First-principles data

scalar-relativistic CCSD(T) gives a free pair of neutral zinc and tantalum atoms (lowest electronic state obtained, classical binary collision, repulsive part of the potential only, energy in the centre-of-mass frame) (remark: not checked against measurements) a σm at 100 eV of 4.33 Å² and a σm at 300 eV of 2.77 Å².
scalar-relativistic PBE0 gives a free pair of neutral chlorine and yttrium atoms (lowest electronic state obtained, classical binary collision, repulsive part of the potential only, energy in the centre-of-mass frame) (remark: not checked against measurements) a σm at 100 eV of 4.17 Å², a σm at 300 eV of 2.46 Å², a σm at 1000 eV of 1.18 Å² and a σm at 3000 eV of 0.567 Å².
scalar-relativistic PBE0 gives an isolated pair of neutral Y and Bi atoms (lowest electronic state found, classical scattering by the repulsive part of the potential, by centre-of-mass energy) (remark: not checked against measurements) a σm at 100 eV of 5.95 Å², a σm at 300 eV of 3.72 Å², a σm at 1000 eV of 2.09 Å² and a σm at 3000 eV of 1.14 Å².
scalar-relativistic MP2 predicts that a free pair of neutral tellurium and tungsten atoms (lowest electronic state obtained, classical binary collision, repulsive part of the potential only, energy in the centre-of-mass frame) (remark: not checked against measurements; less sure, as one determinant describes the pair poorly) has a σm at 100 eV of 5.71 Å².
scalar-relativistic PBE0 predicts that a free pair of neutral nickel and tantalum atoms (lowest electronic state obtained, classical binary collision, repulsive part of the potential only, energy in the centre-of-mass frame) (remark: not checked against measurements) has a σm at 100 eV of 3.95 Å², a σm at 300 eV of 2.62 Å², a σm at 1000 eV of 1.55 Å² and a σm at 3000 eV of 0.873 Å².
scalar-relativistic PBE0 gives an isolated pair of neutral As and Kr atoms (lowest electronic state found, classical scattering by the repulsive part of the potential, by centre-of-mass energy) (remark: not checked against measurements) a σm at 100 eV of 4.45 Å², a σm at 300 eV of 2.66 Å², a σm at 1000 eV of 1.43 Å² and a σm at 3000 eV of 0.749 Å².
scalar-relativistic r²SCAN predicts that an isolated pair of neutral Tc and Ag atoms (lowest electronic state found, classical scattering by the repulsive part of the potential, by centre-of-mass energy) (remark: not checked against measurements) has a σm at 100 eV of 4.85 Å², a σm at 300 eV of 3.12 Å², a σm at 1000 eV of 1.82 Å² and a σm at 3000 eV of 0.994 Å².
scalar-relativistic r²SCAN predicts that an isolated pair of neutral Sr and Sb atoms (lowest electronic state found, classical scattering by the repulsive part of the potential, by centre-of-mass energy) (remark: not checked against measurements) has a σm at 100 eV of 5.56 Å², a σm at 300 eV of 3.39 Å², a σm at 1000 eV of 1.85 Å² and a σm at 3000 eV of 0.978 Å².